* 180° domain wall on the (10-10) plane in wurtzite AlP, IDB* zigzag inversion domain boundary, -3% biaxial strain perpendicular to the c axis: r²SCAN+rVV10 (remark: not checked against measurements) DW energy 256.9 mJ/m², domain-wall motion barrier per unit wall area 540.3 mJ/m², threshold field for barrier-free displacement of the whole domain wall at 0 K 40 MV/cm, polarization jump across the domain wall 198.1 μC/cm²
* surface dissociation step C2H5* + * → C2H4* + H* on N/Ti-terminated TiN(100): harmonic transition-state theory on optB88-vdW//rev-vdW-DF2 (remark: the same calculation in rev-vdW-DF2 missed its lab check on barriers) log10 of the rate constant of the forward reaction in s⁻¹ at 200 °C 1.5, log10 of the rate constant of the forward reaction in s⁻¹ at 300 °C 3.6, log10 of the rate constant of the forward reaction in s⁻¹ at 400 °C 5.0, common logarithm of the rate constant of the back reaction in s⁻¹ per site, at 300 °C and unit coverages 9.4
* reaction iPr-dad* → CH3CH(CH2)NCHCHNCH(CH3)CH3* + H* on Ni-terminated δ-Ni2Si(100) (axes b < a < c), iPr-dad: 1,4-diisopropyl-1,4-diazabutadiene: rev-vdW-DF2 (remark: not checked against measurements) ΔE_rxn (species adsorbed separately) 0.76 eV
* amorphous multicomponent oxide with In, Ga and Zn cations in a mole ratio of 4:2:3, nearest metal to an H on metal at an O vacancy holding two H (charge 0): LAK ΔSCF on r²SCAN geometries (remark: not checked against measurements; a learned potential made the glass) avg. ΔBE(In 3d) (8 In sites, vs. mean In BE of the defect-free film) -0.03 eV, In 3d CLS (min. of 8 In sites, site BE minus average In BE in the defect-free film) -0.29 eV, In 3d chemical shift with respect to the average In 3d binding energy in the defect-free film, highest of 8 sites where that atom is indium 0.14 eV, 1σ spread of the In 3d core-level binding-energy shift over 8 sites where that atom is In 0.14 eV
* gaseous TiEt, name: ethyltitanium: ωB97X-D3(BJ) ZPE 1.704 eV, harmonic frequency of the softest vibrational mode 120 1/cm, highest harmonic vibrational frequency 3092 1/cm
* unmodified HfO2(-111) in the monoclinic phase, ordered monolayer of the alcohol C4H10O (R-OH → RO* + H*, R = butyl, H* on a surface anion), surface density 2.29 molecules per nm², 1 in each cell: BEEF-vdW on rev-vdW-DF2 geometries (remark: not checked against measurements) energy of reaction per attached molecule starting from the unfunctionalised substrate and the gas (negative if downhill) -1.47 eV
* aqueous half-reaction [MoO2Cl2(OH)(H2O)]⁻ + e⁻ ⇌ [MoO2Cl2(OH)]²⁻ + H2O: r²SCAN-D4/SMD//B3LYP-D4 with no outer waters and a literature proton hydration energy (remark: the same calculation in ωB97M-V/SMD missed its lab check; the method's mean absolute error on like measurements is 0.26 V) standard redox potential (vs. SHE) -0.63 V
* 3C-SiC, Te substituting for C, q = +1, 1 unpaired spin, defect density 1e20 cm⁻³, without phonon-carrier scattering: r²SCAN + T-matrix and Boltzmann transport (remark: this method missed its lab check on dopants that give free carriers; the defect's scattering is probably a little low; leaves out scattering by the defect's spin or reorientation; may not be converged in the phonon mesh) kL (T = 300 K, boundary scattering length 20 nm) 29.1 W/m·K, kL (T = 300 K, boundary scattering length 100 nm) 61.6 W/m·K, kL (T = 300 K, boundary scattering length 1000 nm) 94.9 W/m·K
* gas-phase ligand exchange between In(CH3)3 and BCl3 to form In(CH3)2Cl and BCl2CH3: transition-state theory with Eckart tunneling on ωB97M-V//ωB97X-D3(BJ) (remark: not checked against measurements) decadic logarithm of the fraction of reactive collisions in the infinite-pressure limit at 100 °C -8.5, decadic logarithm of the fraction of reactive collisions in the infinite-pressure limit at 200 °C -7.9, decadic logarithm of the fraction of reactive collisions in the infinite-pressure limit at 300 °C -7.5, decadic logarithm of the fraction of reactive collisions in the infinite-pressure limit at 400 °C -7.2
* clean (0001) facet of Ru, HfCl4 adsorbed on a full inhibitor layer of HCOOH (bound by HCOOH → CHO2* + ½ H2; 7.6 per nm²), cell footprint 1.57 nm²: optB88-vdW//r²SCAN+rVV10 (remark: not checked against measurements) ΔE_ads for the molecularly adsorbed state (negative = stable) -0.86 eV
* gaseous PtI3, name: platinum triiodide: r²SCAN-D4//ωB97X-D3(BJ) (remark: not checked against measurements; a ground state's spin is unsure) adiabatic ionization energy (rearranged cation) 8.73 eV
* a-SiO2 with an OH site density of 4.1 sites/nm², reaction [C2F3O2]* + Hf(NMe2)4 → NMe2* + [C2F3O2]Hf(NMe2)3 (Hf(NMe2)4 = tetrakis(dimethylamido)hafnium) at a full inhibitor layer of CF3COOH (bound by CF3COOH + OH* → C2O2F3* + H2O; 3.4 per nm²), less one molecule per cell,, cell footprint 1.45 nm²: r²SCAN+rVV10 (remark: an unconfirmed saddle; one patch of a glass that a learned potential made; the slab has a lower form) net Bader charge of the reacting Si atom at the TS 3.33 e, net Bader charge of the reacting O atom at the TS -1.43 e, net Bader charge of the reacting Hf atom at the TS 2.40 e, net Bader charge of the reacting N atom at the TS -1.25 e
* gas-phase abstraction pathway from SiH2Cl2 + CH3 to SiHCl2 + CH4: PBE0-D3(BJ)//ωB97X-D3(BJ) (remark: the same calculation in ωB97M-V missed its lab check on activation energies) doublet TS enthalpy relative to isolated reactants (T = 298 K) 10.1 kJ/mol
* GeH(SiH3)(OH)-H + H2O (aqueous Ge-H cleavage, SiGe cluster model), +3 explicit H2O, pure H2O, direct, no adduct: LC-ωPBE-D3(BJ)/SMD//B3LYP-D4 (remark: this method missed its lab check; the change with temperature is unreliable; ωB97M-V's barriers for Ge and SiGe are far above those from measured etch rates) lg(k/s⁻¹) per bond from Eyring theory in pure H2O at 80 °C -12.5, lg(k/s⁻¹) per bond from Eyring theory in pure H2O at 160 °C -9.3
* rutile SnO2 (P42/mnm), Fe substituting for Sn, q = +1, S = 3/2, without phonon–carrier scattering, n_def = 1×10²⁰ cm⁻³: PBEsol (partly with r²SCAN force constants) + T-matrix and Boltzmann transport (remark: the same calculation in r2SCAN missed its lab check on dopants that give free carriers; the defect's scattering is probably a little low; leaves out scattering by the defect's spin or reorientation; the change in the bonds probably reaches beyond the atoms calculated; sensitive to a small gap between the defect's levels) average defect scattering rate of 1.5 THz phonons from the force-constant difference alone 0.46 ns⁻¹, average defect scattering rate of 2 THz phonons from the force-constant difference alone 2.0 ns⁻¹, average defect scattering rate of 3 THz phonons from the force-constant difference alone 47 ns⁻¹, average defect scattering rate of 4 THz phonons from the force-constant difference alone 42 ns⁻¹, average defect scattering rate of 6 THz phonons from the force-constant difference alone 63 ns⁻¹, average defect scattering rate of 8 THz phonons from the force-constant difference alone 110 ns⁻¹
* two-atom system of uncharged Na and Zr in free space, lowest state found, repulsive part of V(R), classical collision of moving Zr with stationary Na, lab-frame projectile energy: scalar-relativistic r²SCAN (remark: not checked against measurements) nuclear contribution to the stopping cross section at 497 eV 553 eV Å², nuclear contribution to the stopping cross section at 1490 eV 912 eV Å², nuclear contribution to the stopping cross section at 4968 eV 1510 eV Å², nuclear contribution to the stopping cross section at 14904 eV 2080 eV Å²
* gas-phase reaction SnHMe3 → SnHMe2 + Me: r²SCAN-D4//PBE0-D3(BJ) bond-breaking enthalpy at 298 K 265.4 kJ/mol
* 3-monolayer-thick GaSe film stacked AbbA/BccB/CaaC from bottom to top, stacking order: bottom → top, anions: uppercase: DFT-LDA (remark: not checked against measurements) in-plane lattice constant held at the single-layer value 3.706 Å, ΔV (top vacuum − bottom vacuum) -60.9 mV, out-of-plane polarization P_2D (positive upward) -0.539 pC/m
* isolated slab with 6 metal-atom layers built from bulk P42/nmc ZrO2 in the (101) orientation, indexed on a 3.6 × 3.6 × 5.2 Å cell, bare, doped with 1 La for Zr and 1 interstitial H per 45 Å² cell, dopants in the outermost cation layer: PBEsol on r²SCAN+rVV10 geometries (remark: the same calculation in r2SCAN+rVV10 missed its lab check) segregation energy relative to the film center (negative if favorable) -2.385 eV per La
* gas-phase reaction Ru(EtCp)(dmpd) → Ru(dmpd) + EtCp, dmpd: 2,4-dimethylpentadienyl: a collision-limit estimate on CCSD(T)//PBE0-D3(BJ) with Lindemann falloff (remark: not checked against measurements) log10 of the upper-bound first-order rate constant (s⁻¹) at 300 °C under 100 Pa of N2 -27.5
* amorphous InGaZnO4, O atom (bonded to 2 In, 1 Ga and 1 Zn; 2.72 Å from the defect) at an O vacancy holding two H (charge 0; as two H on metals; the missing O was bonded to 1 Ga and 3 Zn; nearest metals Zn at 1.7 Å, Zn at 1.9 Å, Zn at 2.5 Å, Ga at 3.1 Å and In at 3.4 Å): LAK on r²SCAN geometries (remark: such values missed their lab check; a learned potential made the glass) C_Q (e²qQ/h) of ¹⁷O 2.24 MHz
* Co (Fm-3m), free-standing 0.56 nm diameter [111] nanowire, 14 atoms per unit cell: r²SCAN on rescaled PBEsol geometries (remark: a lower magnetic state may have been missed) maximum atomic magnetic moment 2.11 μ_B, minimum atomic magnetic moment m_min (negative when opposite to the largest moment) 1.87 μ_B, sum of local magnetic moments per 14-atom cell 27.80 μ_B
* bare α-Al2O3(0001), I atom (bonded to Al of the surface; one of 2 alike) of reacted SiH2I2 (split into SiH (on O), H (on Al) and 2 × I (on Al)), coverage 0.73 per nm²: HSE06 ΔSCF on r²SCAN+rVV10 geometries (remark: not checked against measurements; other products may be lower) I 3d5/2 XPS chemical shift referenced to the I atom bonded to Si in the free SiH2I2 molecule -3.00 eV
* the gas-phase dissociative electron attachment e⁻ + MoFCl3 → MoCl3 + F⁻: B2GP-PLYP-D3(BJ)//ωB97X-D3(BJ) (remark: not checked against measurements) thermochemical threshold at 0 K 1.30 eV